Calculated properties

[DFT (r2SCAN)] CuIn6 (P4/mmm): net magnetic moment = 0.0 μB/atom
[DFT (r2SCAN)] K₂TiH₆ (Fm3̄m): formation energy = -0.1 eV/atom
[DFT (r2SCAN)] Tl₂HgHfSe₄ (C2/c): mean mass of the heavier carrier = 0.58 mₑ
[DFT (r2SCAN)] KAcO2 (I41/amd): density = 6.29 g/cm³, energy above competing phases = 31 meV/atom, cohesive energy = 5.26 eV/atom